Calculated properties

With HSE, we obtain for the (110) surface of zinc-blende HgSe (space group F-43m) (8.9 Å film) a VBM depth below vacuum of 5.9 eV. Experimentally, HgSe (F-43m) has an ionisation energy of 5.8 eV (photoelectric threshold). With GGA-PBE, we obtain for a (001) film of InTaO4 (about 8 Å thick) an EA of 3.9 eV. With LAK, we obtain for Cu3Se2 (space group Cm) a density of states within about 0.4 eV of the Fermi energy of 0.576 states/eV per atom. With PBE+D3(BJ), we obtain for a two-dimensional crystal of tetragonal LaOBiS<sub>2</sub> (2 layers thick) a cleavage energy of 0.7 J/m^2. With GGA-PBE, we obtain for a neutral vacant Al site (Va<sub>Al</sub>) in AlSb (space group P3m1) (36-atom supercell at +1% (0001) epitaxial strain) (remark: doubtful) a theoretical maximum gap around the Fermi energy of 0.640 eV. In the lab, undoped AlSb (zincblende, F-43m) shows a band gap of 1.65 eV. Calculations on a (001) film of ZrGeO4 (about 10 Å thick) with AM05 yield an EA of 3.5 eV. Calculations on substitutional Hf on the Y site (Hf<sub>Y</sub>) in YNbO<sub>4</sub> (space group P2<sub>1</sub>) (1 of 4 replaced) with GGA-PBEsol yield a lattice parameter a of 5.134 Å, a lattice parameter b of 5.191 Å, a unit-cell edge length c of 5.245 Å, a ⟨d⟩ from the doped site to its 7 NNs of 2.156 Å and a relative change in volume per atom of -2.095 %. Calculations on ThFe2CSi (space group Cmcm) with GGA-PBEsol yield a lowest zone-center optical phonon frequency (negative if imaginary) of 103.9 cm⁻¹. With r2SCAN+rVV10, we obtain for substitutional O on the C site (O<sub>C</sub>) (next to 3 Nb and 2 Ta) in TaNbC<sub>2</sub> (space group P-6m2) (25% O substitution) a density of states within about 0.4 eV of the Fermi energy of 0.494 states/eV per atom. With GGA-PBE, we obtain for a (111) film of YIn3 (about 10 Å thick, with Al for the outermost In) (remark: doubtful) a density of states within about 0.2 eV of the Fermi energy of 0.617 states/eV per atom. Calculations on the cubic RuTe<sub>2</sub>(001) surface (d<sub>slab</sub> = 9.6 Å) with r²SCAN yield a surface energy per unit area of 0.9 J/m^2. Calculations on a neutral vacant Cu site (Va<sub>Cu</sub>) (site 1 of 2) in PdCu<sub>3</sub> (space group P4/mmm) (Pd-rich chemical potentials, 32 atoms per supercell, biaxial ε<sub>∥</sub> = -2% in (001)) with r2SCAN+rVV10 (remark: doubtful: it includes the strain energy of another functional's geometry) yield a defect formation energy of 1.2 eV.